First-principles data

According to a learned potential, on a structure that it relaxed and DFT didn't, L10 FePt (P4/mmm) (partner: SrTiO3(001), face: (0 0 1)) has an adhesion energy per unit area on SrTiO3(001) from a machine-learned interatomic potential (geometry optimized with the same potential, not DFT) of 2.85 J/m2 and a Wad/W_coh with SrTiO3(001) (MLIP energies and geometry, not DFT-relaxed) of 0.52.